a-InGaZnO4 at a low density of 5.53 g/cm³, O atom (neighbours In at 2.09 Å (which has 5 O), In at 2.21 Å (6 O), In at 2.22 Å (6 O), In at 2.45 Å (6 O)), melt-quench model no. 2, without defects, 1 eV smearing, energy calibration from the experimental ZnO peak position by LAK with a full core hole on r2SCAN geometries (remark: such values missed their lab check; a learned potential made the glass) → oxygen K-edge XAS onset (0.25 Mb cross-section threshold) 530.96 eV, absorption-weighted mean photon energy ⟨E⟩ at the O K edge from 528 to 548 eV 538.14 eV, O K-edge XAS peak position (1st of 3 peaks) 533.0 eV, O K-edge XAS peak position (peak 2 of 3) 538.3 eV, O K-edge photoabsorption peak location (no. 3 of 3) 545.8 eV
non-crystalline In–Ga–Zn oxide with [In]:[Ga]:[Zn] = 2:2:1, O atom (of a hydroxyl; neighbours Ga at 1.83 Å (which has 4 O), In at 2.16 Å (6 O); H at 1.004 Å; 1.0 Å from the defect) at interstitial H (charge +1; as a hydroxyl; nearest metals Ga at 2.3 Å, Ga at 2.5 Å, Ga at 2.6 Å, In at 2.7 Å and In at 3.5 Å), spectral broadening 1 eV, measured ZnO peak used as the energy calibration standard by r2SCAN with a full core hole (remark: such values missed their lab check; a learned potential made the glass; includes a lasting rearrangement of the glass) → oxygen K-edge XAS onset (0.25 Mb cross-section threshold) 533.54 eV, absorption-weighted mean photon energy ⟨E⟩ at the O K edge from 528 to 548 eV 539.52 eV, O K-edge XAS peak position (1st of 3 peaks) 535.3 eV, O K-edge XAS peak position (peak 2 of 3) 538.5 eV, O K-edge photoabsorption peak location (no. 3 of 3) 544.7 eV
non-crystalline In–Ga–Zn oxide with [In]:[Ga]:[Zn] = 1:2:1, O atom (neighbours Ga at 1.91 Å (which has 4 O), Zn at 1.97 Å (5 O), Zn at 2.05 Å (4 O), Zn at 2.10 Å (4 O)), melt-quench model no. 2, without defects, 1 eV smearing, energy calibration from the experimental ZnO peak position by r2SCAN with a full core hole (remark: such values missed their lab check; a learned potential made the glass) → oxygen K-edge XAS onset (0.25 Mb cross-section threshold) 532.57 eV, absorption-weighted mean photon energy ⟨E⟩ at the O K edge from 528 to 548 eV 538.58 eV, O K-edge XAS peak position (1st of 3 peaks) 534.8 eV, O K-edge XAS peak position (peak 2 of 3) 537.8 eV, O K-edge photoabsorption peak location (no. 3 of 3) 545.0 eV
amorphous In-Ga-Zn oxide (In:Ga:Zn = 1:3:2), O atom (of a hydroxyl; neighbours Ga at 2.05 Å (which has 5 O), In at 2.28 Å (5 O), In at 2.34 Å (6 O); H at 0.991 Å; 0.99 Å from the defect) at interstitial H (charge +1; as a hydroxyl; nearest metals Ga at 2.4 Å, Zn at 2.6 Å, In at 2.6 Å, Ga at 2.7 Å and Zn at 2.9 Å), 1 eV broadening, energy scale calibrated to ZnO's measured peak by r2SCAN with a full core hole (remark: such values missed their lab check; a learned potential made the glass) → oxygen K-edge XAS onset (0.25 Mb cross-section threshold) 533.39 eV, absorption-weighted mean photon energy ⟨E⟩ at the O K edge from 528 to 548 eV 539.36 eV, O K-edge XAS peak position (1st of 3 peaks) 536.5 eV, O K-edge XAS peak position (peak 2 of 3) 538.9 eV, O K-edge photoabsorption peak location (no. 3 of 3) 541.6 eV